Simulation summary

Q: What does HSE give for NiZnGa (P4₂/mmc)?
A: The density of states within about 0.4 eV of the Fermi level is 0.288 states/eV per atom, the shear modulus (Hill average) is 56.62 GPa, the Young's modulus (Hill average) is 145.3 GPa, the elastic constant C11 is 212.5 GPa, the elastic constant C12 is 33.42 GPa and the elastic constant C13 is 68.18 GPa.

Task: estimate the HISS result for a neutral C vacancy (site 3 of 4) in Hf2ZrC3 (P-3m1) (36-atom cell).
Answer: density of states within about 0.4 eV of the Fermi level 0.086 states/eV per atom

Task: estimate the GGA-PBEsol result for TaTi₂Si₃ (P2/m).
Answer: density of states within about 0.4 eV of the Fermi level 0.579 states/eV per atom

Task: estimate the r²SCAN result for ordered LaIn₀.₂Al₀.₈ (P4/mmm).
Answer: density of states within about 0.4 eV of the Fermi level 0.464 states/eV per atom

Task: estimate the SOGGA result for neutral V_S in ordered ScSe₀.₅S₀.₅ (P6₃/mmc) (32-atom supercell) (remark: doubtful: the average over energy may be far from the value at the Fermi level itself, and can even change the other way).
Answer: density of states within about 0.4 eV of the Fermi level 0.493 states/eV per atom

Task: estimate the r²SCAN result for Br_Se (next to 2 Ta and 1 Zr) in Zr₂TaSe₆ (P-1) (1 of 24 replaced).
Answer: density of states within about 0.4 eV of the Fermi level 0.303 states/eV per atom

Task: estimate the GGA-PBEsol result for YAuGe (Cmcm).
Answer: density of states within about 0.4 eV of the Fermi level 0.443 states/eV per atom

Q: What does r2SCAN+rVV10 give for As substituting for Se (site 2 of 3) in TiMoSe3Te (P3m1) (1 in 12)?
A: The density of states within about 0.4 eV of the Fermi level is 0.450 states/eV per atom.

Q: What does r²SCAN give for Cd_In (site 1 of 2) in CrAu₁₂In₃ (P4/mmm) (1 of 6 replaced)?
A: The density of states within about 0.4 eV of the Fermi level is 0.341 states/eV per atom, the spin polarisation near the Fermi level is 0.65 %, the net spin moment of the cell is 8.882 μB and the largest spin moment on one atom is 4.026 μB.

Q: What does GGA-PBEsol give for Li substituting for Cd in CdSe (Fm-3m) (25% Li)?
A: The density of states within about 0.4 eV of the Fermi level is 0.566 states/eV per atom.

Q: What does r²SCAN give for La₂Ni₄AgSb₃ (P-4m2)?
A: The density of states within about 0.4 eV of the Fermi level is 0.524 states/eV per atom.

Q: What does HSE give for Pb_In (10-fold site) in Ag₄In₅ (C2/m) (1 of 15 replaced)?
A: The density of states within about 0.4 eV of the Fermi level is 0.278 states/eV per atom.

Q: What does r2SCAN+SOC give for Sr₂Pd₅P₂ (P4/mmm)?
A: The density of states within about 0.4 eV of the Fermi level is 0.356 states/eV per atom.

Q: What does GGA-PBEsol give for Cd substituting for Ta in TaMoN (P4/nmm) (1 in 8)?
A: The density of states within about 0.4 eV of the Fermi level is 0.302 states/eV per atom.

Task: estimate the r²SCAN result for neutral V_Mo (site 1 of 2) in Mo₂Ru₃Co₃ (P-6m2) (24-atom supercell).
Answer: density of states within about 0.4 eV of the Fermi level 0.942 states/eV per atom, spin polarisation near the Fermi level -29.83 %, net spin moment of the cell 14.1 μB and largest spin moment on one atom 1.723 μB

Task: estimate the PBEsol+D3 result for neutral V_Sb in In₄N₂AsSb (Pmm2) (32-atom supercell).
Answer: density of states within about 0.4 eV of the Fermi level 0.233 states/eV per atom

Task: estimate the HSE result for a neutral Ga vacancy in Sc2PdGa3 (P63/mmc) (36-atom cell).
Answer: density of states within about 0.4 eV of the Fermi level 0.565 states/eV per atom

Task: estimate the MS-PBEl result for Hf₃PtS₄Te₄ (P2/m).
Answer: density of states within about 0.4 eV of the Fermi level 0.265 states/eV per atom

Q: What does GGA-PBEsol give for a neutral vanadium-on-iridium antisite in TiV₂Ir (P4₂/mmc) (32-atom supercell)?
A: The density of states within about 0.4 eV of the Fermi level is 0.908 states/eV per atom.

Q: What does BEEF-vdW give for Ca₂CoPt₃Si₄ (P-4m2)?
A: The density of states within about 0.4 eV of the Fermi level is 0.466 states/eV per atom, the spin polarisation near the Fermi level is 3.55 % and the largest spin moment on one atom is 0.651 μB.

Q: What does r2SCAN+SOC give for neutral In_Sr (12-fold site) in Sr₉In₃O₂ (P-3m1) (28-atom supercell)?
A: The density of states within about 0.4 eV of the Fermi level is 0.712 states/eV per atom.

Q: What does GGA-PBEsol give for Ba_Sr (4-fold site) in ordered Sr₄.₅Ca₀.₅Si₃ (C2/m) (1 of 18 replaced)?
A: The density of states within about 0.4 eV of the Fermi level is 0.513 states/eV per atom.

Task: estimate the vdW-DF-cx result for Br substituting for S in 2H-NbS2 (P63/mmc) (25% Br).
Answer: density of states within about 0.4 eV of the Fermi level 0.448 states/eV per atom

Task: estimate the vdW-DF-C09 result for BaLaPd₂P₂ (C2/m).
Answer: density of states within about 0.4 eV of the Fermi level 0.328 states/eV per atom

Q: What does LAK give for Nb₃W₃Ga₂ (R32)?
A: The density of states within about 0.4 eV of the Fermi level is 0.847 states/eV per atom.

Q: What does HSE give for Ba substituting for Y in AlB2-type YB2 (P6/mmm) (1 in 8)?
A: The density of states within about 0.4 eV of the Fermi level is 0.278 states/eV per atom.

Q: What does HSE give for neutral Ti_Zn in Ti₂Rh₉Zn (P4/mmm) (48-atom supercell)?
A: The density of states within about 0.4 eV of the Fermi level is 0.569 states/eV per atom.

Q: What does GGA-PBEsol give for Cu_Pd in HfCoPdIn (F-43m) (1 of 8 replaced)?
A: The density of states within about 0.4 eV of the Fermi level is 0.726 states/eV per atom, the net spin moment of the cell is 3.314 μB and the largest spin moment on one atom is 0.832 μB.

Q: What does mBEEF give for Zr_Hf in Ti₃HfCN₃ (Pm-3m) (1 of 4 replaced)?
A: The density of states within about 0.4 eV of the Fermi level is 0.373 states/eV per atom.

Task: estimate the WC result for L12 Fe₃Ga.
Answer: density of states within about 0.4 eV of the Fermi level 0.695 states/eV per atom, spin polarisation near the Fermi level -12.80 % and largest spin moment on one atom 2.286 μB
Experimentally, Fe3Ga (Fm-3m) has an ordered moment of 2.18 μB (for Fe, 298 K, site D).

Q: What does r2SCAN+SOC give for Zn substituting for Al (site 2 of 2) in Ti5Ru8Al3 (P2/m) (1 in 6)?
A: The density of states within about 0.4 eV of the Fermi level is 0.439 states/eV per atom.

Task: estimate the r²SCAN result for Cu_Fe in full-Heusler FeCo₂Ge (1 of 8 replaced).
Answer: density of states within about 0.4 eV of the Fermi level 0.281 states/eV per atom, net spin moment of the cell 41.01 μB and largest spin moment on one atom 3.075 μB